{"compound": "second transition state in the aqueous cleavage of the Si-Sb bond of SiH2(OH)-SbH2 (a cluster model of antimony-doped silicon) by HF2⁻", "system": "3 further explicit waters, etchant at 1 mol/L, associative path; at this point: Si-Sb breaks and H transfer", "method": "ωB97M-V/SMD//B3LYP-D4", "Si-Sb Wiberg bond order (bond to the leaving group)": 0.30, "intrinsic atomic orbital (IAO) charge on the Si center [e]": 1.34, "intrinsic atomic orbital (IAO) charge of the departing antimony [e]": -0.49}
{"compound": "first transition state in the aqueous oxidation of the Si-Sb bond of SiH2(OH)-SbH2 (a cluster model of antimony-doped silicon) by H2O2", "system": "3 further explicit waters, etchant at 1 mol/L, multistep oxidation; at this point: Si-O forms and H transfer", "method": "ωB97M-V/SMD//B3LYP-D4", "Si-Sb Wiberg bond order (bond to the leaving group)": 0.89, "intrinsic atomic orbital (IAO) charge on the Si center [e]": 0.91, "intrinsic atomic orbital (IAO) charge of the departing antimony [e]": 0.09, "Wiberg index for the partially formed Si-O bond": 0.32}
{"compound": "first transition state in the aqueous cleavage of the Si-Sb bond of SiH2(OH)-SbH2 (a cluster model of antimony-doped silicon) by OH⁻", "system": "3 further explicit waters, etchant at 1 mol/L, associative path; at this point: Si-O forms", "method": "ωB97M-V/SMD//B3LYP-D4", "Si-Sb Wiberg bond order (bond to the leaving group)": 0.96, "intrinsic atomic orbital (IAO) charge on the Si center [e]": 0.87, "intrinsic atomic orbital (IAO) charge of the departing antimony [e]": 0.15, "Wiberg index for the partially formed Si-O bond": 0.12}
{"compound": "first transition state in the aqueous cleavage of the Si-Sb bond of SiH2(OH)-SbH2 (a cluster model of antimony-doped silicon) by F⁻", "system": "3 further explicit waters, etchant at 1 mol/L, associative path; at this point: Si-F forms", "method": "ωB97M-V/SMD//B3LYP-D4", "Si-Sb Wiberg bond order (bond to the leaving group)": 0.96, "intrinsic atomic orbital (IAO) charge on the Si center [e]": 0.88, "intrinsic atomic orbital (IAO) charge of the departing antimony [e]": 0.15, "Wiberg index for the partially formed Si-F bond": 0.18}